| formula | case | functional | Co–O distance to the 3 nearest O neighbors [angstrom] | radial force constant kr between Co and each of its 3 nearest O neighbours [eV/Å²] | interatomic distance r(Co–O) to the 4th closest O atom [angstrom] | spring constant along the line from cobalt to the 4th closest oxygen atom [eV/Å²] |
|---|---|---|---|---|---|---|
| zincite (zinc oxide) | Co(Zn), neutral defect with 3 unpaired electrons | DFT-HSE06 | 1.98 | 6.0 | 2.00 | 5.7 |